Computed values

α-cristobalite SiO2(101) slab terminated by 4.9 single Si–OH groups per nm² of surface, etch step (*O)2GeF2 + HF(g) → (*O)GeF3 + *OH (HF breaking the Ge-O back bond; once the site has reacted with 1 HF; Ge in place of the reacting Si atom), periodic slab with a lateral area of 1.63 nm² | HSE06-D3(BJ)//r²SCAN+rVV10 | theoretical gap of the thin slab with its surface states (before the step) 7.48 eV | highest occupied level of the slab (before the step, relative to vacuum) -9.28 eV | lowest unoccupied level of the slab (before the step, relative to vacuum) -1.80 eV | theoretical gap of the thin slab with its surface states (with the products adsorbed) 6.74 eV
slab of Si(100)-(2×1) with one NH2 and one H bonded to every dimer, NH2 lining one side of the row and H the other, etch step (*Si)2(*SiH)Si(NH2) + HF(g) → (*Si)(*SiH)SiF(NH2) + *SiH (HF breaking the Si-Si back bond), periodic slab with a lateral area of 1.18 nm² | r²SCAN+rVV10 (remark: its k-points omit Γ, so the gap may be too wide; the product has a lower form) | theoretical gap of the thin slab with its surface states (with the products adsorbed) 1.67 eV
bare β-Si3N4(10-10), etch step CH3Cl(g) → CH3 (on 1 N) + Cl (on 1 Si), with the surface's N-Si parted (CH3Cl breaking its C-Cl bond), 1.32 nm² cell | HSE06-D3(BJ)//r²SCAN+rVV10 | theoretical gap of the thin slab with its surface states (before the step) 2.73 eV | highest occupied level of the slab (before the step, relative to vacuum) -5.69 eV | lowest unoccupied level of the slab (before the step, relative to vacuum) -2.96 eV | theoretical gap of the thin slab with its surface states (at the transition state) 1.65 eV | theoretical gap of the thin slab with its surface states (with the products adsorbed) 2.90 eV
Ge(100)-(2×1), with one F on each dimer atom, etch step (*Ge)2(*GeF)GeF + HF(g) → (*Ge)(*GeF)GeF2 + *GeH (HF breaking the Ge-Ge back bond), 1.28 nm² cell | HSE06-D3(BJ)//r²SCAN+rVV10 (remark: its k-points omit Γ, so the gap may be too wide) | theoretical gap of the thin slab with its surface states (before the step) 1.74 eV | highest occupied level of the slab (before the step, relative to vacuum) -7.60 eV | lowest unoccupied level of the slab (before the step, relative to vacuum) -5.86 eV | theoretical gap of the thin slab with its surface states (at the transition state) 1.63 eV | theoretical gap of the thin slab with its surface states (with the products adsorbed) 1.75 eV
(2×1) Si0.5Ge0.5(100) with one chlorine atom chemisorbed on each atom of the surface dimers, etch step (*Ge)2(*SiCl)GeCl + Cl2(g) → (*Ge)2GeCl2 + *SiCl2 (Cl2 breaking the Ge-Si dimer bond), germanium atom with starting bonds of 2.16 Å to chlorine, 2.44 and 2.45 Å to germanium and 2.47 Å to silicon, losing the 2.47 Å bond, 1.22 nm² simulation cell | r²SCAN+rVV10 (remark: its k-points omit Γ, so the gap may be too wide; one random arrangement of the alloy) | theoretical gap of the thin slab with its surface states (before the step) 1.48 eV | theoretical gap of the thin slab with its surface states (with the products adsorbed) 1.49 eV
(10-10) face of GaN with no preadsorbed species, etch step *GaF + HF(g) → *GaF-F + H (on 1 N) (HF splitting its H-F bond; once the site has reacted with 1 HF), periodic slab with a lateral area of 0.99 nm² | HSE06-D3(BJ)//r²SCAN+rVV10 | theoretical gap of the thin slab with its surface states (before the step) 2.89 eV | highest occupied level of the slab (before the step, relative to vacuum) -6.83 eV | lowest unoccupied level of the slab (before the step, relative to vacuum) -3.94 eV
fluorine-modified bixbyite In2O3(111) with bridging fluorine at an areal density of 3.4 atoms/nm², etch step HF(g) → F (on 1 In) + H (on 1 O) (HF splitting its H-F bond, starting over In and O), periodic slab with a lateral area of 1.78 nm² | HSE06-D3(BJ)//r²SCAN+rVV10 | theoretical gap of the thin slab with its surface states (before the step) 2.70 eV | highest occupied level of the slab (before the step, relative to vacuum) -7.98 eV | lowest unoccupied level of the slab (before the step, relative to vacuum) -5.27 eV | theoretical gap of the thin slab with its surface states (with the products adsorbed) 2.70 eV
clean Si(001)-2×1, with its top layer of P, neutral Sn atom on Si's site, periodic cell with a 2.36 nm² cross section | HSE06-D3(BJ)//r²SCAN+rVV10 (remark: includes a rearrangement of the surface; its k-points omit Γ, so the gap may be too wide) | theoretical gap of the thin slab with its surface states (with Sn in the third atomic layer (under a dimer row)) 1.60 eV | highest occupied level of the slab (with Sn in the third atomic layer (under a dimer row), relative to vacuum) -6.06 eV | lowest unoccupied level of the slab (with Sn in the third atomic layer (under a dimer row), relative to vacuum) -4.46 eV
InGaZnO4 (amorphous, OH coverage 6.9 nm⁻²), reaction O-H* + SiCl4 → O-SiCl3* + HCl (first ligand exchange), periodic cell with a 1.16 nm² cross section | HSE06-D3(BJ)//r²SCAN+rVV10 (remark: one patch of a glass that a learned potential made) | theoretical gap of the thin slab with its surface states (before the step) 3.01 eV | highest occupied level of the slab (before the step, relative to vacuum) -6.69 eV | lowest unoccupied level of the slab (before the step, relative to vacuum) -3.68 eV | theoretical gap of the thin slab with its surface states (at the transition state) 2.91 eV | theoretical gap of the thin slab with its surface states (after the step, with any gaseous product gone) 2.94 eV | highest occupied level of the slab (after the step, with any gaseous product gone, relative to vacuum) -6.88 eV
otherwise H-covered AlN(0001)-2×2 with N adatoms, reaction NH2* + H* → NH3(g) (recombinative desorption) at an adatom and the nearest rest atom (N-H and Al-NH2), 1.00 nm² cell | r²SCAN+rVV10 (remark: its k-points omit Γ, so the gap may be too wide) | theoretical gap of the thin slab with its surface states (before the step) 3.90 eV | theoretical gap of the thin slab with its surface states (at the transition state) 2.79 eV | theoretical gap of the thin slab with its surface states (after the step, with any gaseous product gone) 2.23 eV
H-Si(110) surface, neutral Sb atom on Si's site, periodic cell with a 1.25 nm² cross section | HSE06-D3(BJ)//r²SCAN+rVV10 (remark: its electronic state is in doubt; its k-points omit Γ, so the gap may be too wide) | theoretical gap of the thin slab with its surface states (with Sb in the sixth atomic layer) 0.13 eV | highest occupied level of the slab (with Sb in the sixth atomic layer, relative to vacuum) -3.60 eV | lowest unoccupied level of the slab (with Sb in the sixth atomic layer, relative to vacuum) -3.47 eV
chlorinated (0001) face of α-phase Al2O3 with surface densities of 5.1 nm⁻² for terminal Cl and 5.1 nm⁻² for μ-OH, etch step *AlCl + HCl(g) → *AlCl-Cl + H (on 1 Cl) (HCl splitting its H-Cl bond), periodic slab with a lateral area of 1.37 nm² | HSE06-D3(BJ)//r²SCAN+rVV10 | theoretical gap of the thin slab with its surface states (before the step) 6.88 eV | highest occupied level of the slab (before the step, relative to vacuum) -9.46 eV | lowest unoccupied level of the slab (before the step, relative to vacuum) -2.58 eV | theoretical gap of the thin slab with its surface states (at the transition state) 6.87 eV